Calculated properties

crystal; space group; case; theory; calculated VBM–CBM gap [eV]
Cs2TeO3; P321; -; GW (G0W0 from r²SCAN); 5.60
Nb2Co3Mo; R-3m, #166; -; HSE06; 0.00
Zr2S2SeTe; P2_1/m, #11; -; AM05; 0.00
TaMoCN; P3m1, #156; ordering with P3m1 symmetry, 6% of pairs unlike; PBEsol; 0.00
Ga3AlSe2S2; P3m1, #156; under uniaxial strain of +1.2% in the [1-100] direction; HSEsol; 2.00
CuZrPO5; C2/c, #15; -; TM; 2.04
InAl3AsSb3; Amm2, #38; -; LDA; 0.38
Ga4AlAs2Sb3; Imm2; -2% biaxial strain in the (100) plane; HSE06; 0.87